{"formula": "(110)-oriented WSi2 surface", "sg": "I4/mmm", "case": "axes: 3.2 × 3.2 × 7.9 Å", "observed": "WSi2 (I4/mmm): work function = 4.62 eV", "xc": "r²SCAN+rVV10//rev-vdW-DF2", "remark": "not checked against measurements", "work function Φ [eV]": 4.33}
{"formula": "diamond (C)", "case": "O_C-Va_C complex, -2 charge state, spin-1, near-Cs symmetry", "xc": "PBEsol on HSE06 geometries", "remark": "such values missed their lab check; not corrected for spin contamination; values under 150 MHz may be the supercell's", "spin-spin dipolar zero-field splitting parameter D [MHz]": 2746, "magnitude of the zero-field splitting parameter E (spin-spin contribution only) [MHz]": 64}
{"formula": "slab model of the monoclinic ZrO2 (111) surface (P21/c, free-standing, 5 cation layers)", "case": "HCl uptake: 1 per 49 Å² per face", "xc": "LDA on r²SCAN+rVV10 geometries", "remark": "not checked against measurements", "surface energy (mean of both faces, relative to the crystal and free HCl at 0 K) [J/m^2]": 0.83, "excess energy over the bulk monoclinic (P21/c) polymorph and free HCl molecules at 0 K [meV per cation]": 255.7, "average adsorption energy E_ads per HCl molecule, referenced to the clean slab (negative if favourable) [eV]": -2.128}
{"formula": "[Zr(OH)2(H2O)6]²⁺ + NH3 ⇌ [Zr(NH3)(OH)2(H2O)5]²⁺ + H2O in water", "xc": "LC-ωPBE-D3(BJ)/SMD//B3LYP-D4 with no outer waters", "remark": "not checked against measurements, and ωB97M-V/SMD's mean absolute error on binding constants is 8.1 log units", "log10(Keq) at T = 25 °C": 3.7}
{"formula": "molecular O2 interstitial defect in a-InGaZnO4 cooled at a rate of 3 K ps⁻¹", "case": "site bordering a void, geometry at charge 0: spin-triplet O2, both O atoms without metal bonds", "xc": "HISS", "remark": "a learned potential made the glass; not checked against measurements, and a related check on crystals missed; one site in one model", "effective correlation energy U [eV]": -0.40}
{"formula": "CH3N(C)CH2CO on Ni(111)", "xc": "rev-vdW-DF2", "minimum adsorbate–surface C–Ni distance [Å]": 1.80, "minimum adsorbate–surface O–Ni distance [Å]": 1.95, "largest C-N bond length inside the adsorbate [Å]": 1.46, "C–C bond distance in the adsorbate [Å]": 1.53, "d(C–O) in the adsorbate [Å]": 1.28}
{"formula": "gas-phase reaction Si(tBu)F3 → SiF3 + tBu", "xc": "a collision-limit estimate on CCSD(T)//PBE0-D3(BJ)", "remark": "not checked against measurements", "upper bound on log10(k∞/s⁻¹) at 200 °C": -22.3, "upper bound on log10(k∞/s⁻¹) at 300 °C": -14.8, "upper bound on log10(k∞/s⁻¹) at 400 °C": -9.6}
{"formula": "Cl atom loss from gaseous CClBr2 to form CBr2", "xc": "ωB97M-V//ωB97X-D3(BJ)", "remark": "not checked against measurements", "dissociation energy at 0 K [eV]": 2.97}
{"formula": "hydrogenated amorphous silicon carbonitride (SiCN:H) with 39% H (modelled as Si36N22C28H54)", "case": "reaction Si-N + HCl → Si-Cl + H-N of one molecule with one Si-N bond, at one 1.77 Å bond picked for a low transition state, with the attacked Si bonded to 1 H, 1 N and 2 C, and the leaving N to 1 H and 2 Si at angles of 114° and 121° to the bond", "xc": "r²SCAN on r²SCAN+rVV10 geometries", "remark": "the same calculation in r2SCAN+rVV10 missed its lab check on reaction energies; the glass is a bond-switching model", "ΔrE relative to the infinitely separated molecule and glass, negative if exoergic [eV]": -1.42}
{"formula": "elementary step Ti(NH)Br* + H* → Ti(NH)* + HBr* on N/Ti-terminated TiN(100)", "xc": "harmonic transition-state theory on r²SCAN+rVV10//rev-vdW-DF2", "remark": "the same calculation in rev-vdW-DF2 missed its lab check on barriers; freeing the products takes more than this barrier; only an estimate, as no saddle converged; a reactant or product has no intact minimum", "log10 of the forward rate constant in s⁻¹ at 200 °C, per site at unit coverages": -20.0, "log10 of the forward rate constant in s⁻¹ at 300 °C, per site at unit coverages": -14.0, "log10 of the forward rate constant in s⁻¹ at 400 °C, per site at unit coverages": -9.8}
{"formula": "SiBr4 on the 2×1 reconstructed Si(100) surface terminated by one Cl per dimer atom", "case": "undissociated, 0.85 molecules/nm²", "xc": "r²SCAN+rVV10", "substrate deformation energy E_def,sub [eV]": 0.00, "deformation energy of the adsorbate [eV]": 0.00, "ΔE_int of the deformed adsorbate and slab [eV]": -0.34, "adsorption energy contribution from nonlocal vdW correlation [eV]": -0.26, "ΔZPE of adsorption [eV]": 0.01, "highest harmonic ν̃ of the adsorbate [1/cm]": 490}
{"formula": "ligand-exchange pathway from Al(CH3)2Cl + BH3 to AlH(CH3)Cl + BH2CH3 in the gas phase", "xc": "PW6B95-D3(BJ)//ωB97X-D3(BJ)", "remark": "not checked against measurements", "ΔrH(298 K) [kJ/mol]": -9.2}
{"formula": "H-terminated 4H-SiC(11-20)", "case": "neutral Ge atom on Si's site, in-plane supercell area of 1.07 nm²", "xc": "r²SCAN+rVV10", "remark": "charges from the smooth valence density", "Bader charge of the Ge atom (in the top atomic layer) [e]": 1.45, "Bader charge of the Ge atom (in the second atomic layer) [e]": 1.49, "Bader charge of the Ge atom (in the third atomic layer) [e]": 1.48, "Bader charge of the Ge atom (in the fourth atomic layer) [e]": 1.49, "Bader charge of the Ge atom (in the fifth atomic layer) [e]": 1.49}
{"formula": "AlN(10-10) with every surface Al capped by one NH2 and every surface N by one H", "case": "reaction N-AlMe(OiPr)* + NH2 → N-Al(OiPr)(CH2)* + NH3 (hydrogen abstraction by a radical; following N-H* + AlMe2(OiPr) → N-AlMe(OiPr)* + CH4; the grafted Al is bonded to one N and one NH2 of the surface), in-plane supercell area of 0.93 nm²", "xc": "r²SCAN+rVV10", "remark": "not checked against measurements", "ΔE‡ relative to the adsorbed reactants [eV]": 0.16, "TS energy relative to isolated reactants [eV]": -0.06, "reverse activation energy relative to the adsorbed products [eV]": 0.65, "overall Ea (max. rise from any state to a later state, incl. desorption) [eV]": 0.25}
{"formula": "w-AlN:B with B at 25% of cation sites, located in every other (0001) cation plane", "case": "no applied stress, Al36B12N48 supercell, polarity inversion in 48 f.u. via the lowest-energy unconstrained route found", "xc": "r²SCAN+rVV10", "remark": "not checked against measurements", "ΔEsw (switching barrier) [meV per formula unit]": 69.5}
{"formula": "a-In–Ga–Zn–O with cation ratio In:Ga:Zn = 1:3:2", "case": "O atom (bonded to 2 In and 1 Ga; to 3 In and 1 Ga without the defect; 2.74 Å from the defect) at interstitial H (charge -1; as H on metal; nearest metals Zn at 1.9 Å, In at 1.9 Å, Ga at 2.6 Å, In at 2.8 Å and Zn at 2.8 Å)", "xc": "r2SCAN meta-GGA", "remark": "such values missed their lab check; a learned potential made the glass; usually not the lowest form at this charge; includes a lasting rearrangement of the glass", "nuclear quadrupole coupling constant C_Q of ¹⁷O [MHz]": 4.02, "asymmetry parameter η of the electric field gradient tensor": 0.36}
{"formula": "MgF2(110)", "case": "reaction Mg* + 2 F* + 2 Al(CH3)3(g) → Mg vacancy + Mg(CH3)2(g) + 2 AlF(CH3)2(g) at a top Mg atom (originally bonded to 5 F), surface area of 1.58 nm² per cell", "xc": "RPBE//r²SCAN+rVV10", "remark": "r2SCAN+rVV10 missed its lab check on which materials etch", "overall ΔE per removed atom [eV]": 4.30}
{"formula": "an isolated pair of neutral Al and Ar atoms", "case": "lowest electronic state found, head-on collision, by centre-of-mass energy", "xc": "scalar-relativistic CCSD(T)", "remark": "not checked against measurements; less sure, as one determinant describes the pair poorly", "minimum approach distance at an energy of 3000 eV [Å]": 0.2546}
{"formula": "Rh substituting for Ta in amorphous Ru37Ta37N26", "case": "sample mean, one value per site", "xc": "RPBE on r²SCAN geometries", "remark": "not checked against measurements; a learned potential made the glass; only 2 sites gave a value; sites were chosen for an easy hop of the host's atom", "binding energy with an adjacent tantalum vacancy, positive when binding is favorable [eV]": -0.45, "Em into a neighbouring V_Ta [eV]": 0.76, "ΔQ relative to Ta self-diffusion (ΔEm − Eb, vacancy mechanism, Eb > 0 for attraction) [eV]": -0.29}
{"formula": "rutile TiO2 with 2 Ti replaced by Y and 1 oxygen vacancy in a supercell of 8 formula units", "case": "(101) film strained to lattice-match RuO2, minimum-energy configuration among those sampled, P1 space group, ideal rutile coordinate system", "xc": "DFT (PBEsol)", "remark": "the same calculation in PBEsol on the r2SCAN+rVV10 structure missed its lab check; the rutile cell is partly reconstructed", "aa component of the electronic dielectric tensor": 5.70, "high-frequency dielectric constant along b": 5.63, "high-frequency relative permittivity parallel to the c axis": 6.05}
{"formula": "unmodified Cu2O (111) surface", "case": "ordered monolayer of the carboxylic acid C11H5F17O2 (R-COOH → RCOO* + H*, R = 1H,1H,2H,2H-perfluorodecyl, H* on a surface anion), 2-molecule cell, 2.15 molecules/nm²", "xc": "rev-vdW-DF2", "remark": "this kind of calculation missed its lab check; a non-stoichiometric surface may be more stable; protons moved, so the layer isn't quite the equation's product; includes a rearrangement of the surface", "adlayer thickness from the outermost atom of the uncoated surface to that of the adsorbates, disregarding hydrogen [Å]": 10.0}
{"formula": "the gas-phase dissociative electron attachment e⁻ + Ga(OAc)3 → Ga(OAc)2 + OAc⁻", "xc": "r²SCAN-D4//ωB97X-D3(BJ)", "remark": "not checked against measurements", "thermochemical threshold at 0 K [eV]": 1.38}
{"formula": "(0001)-oriented 4H-SiC in which every outermost silicon atom carries one hydrogen atom", "case": "etch step (*C)3SiH + F2(g) → (*C)2SiHF + *CF (F2 breaking the Si-C back bond), simulation cell of 0.98 nm²", "xc": "HSE06-D3(BJ)//r²SCAN+rVV10", "remark": "a ligand bridges two atoms, which the equation doesn't show; on the hexagonally stacked one of this polytype's two terraces", "theoretical band gap Eg of the thin slab after reaction (surface states included, any gas-phase product removed) [eV]": 3.38, "top of the slab's occupied states relative to vacuum at the end of the step, with any evolved gas removed [eV]": -6.70, "vacuum-referenced energy of the slab's lowest unoccupied state after reaction and desorption of any volatile product [eV]": -3.32}
{"formula": "PF3 on N/Ru(0001) at an N precoverage of 3.8 atoms/nm²", "case": "in-plane cell area 1.59 nm²", "xc": "optB88-vdW//rev-vdW-DF2", "remark": "the same calculation in rev-vdW-DF2 missed its lab check on clean surfaces; the clean surface's cell may differ in width", "change in E_ads with respect to the pristine surface (positive = less strongly bound) [eV]": 0.17}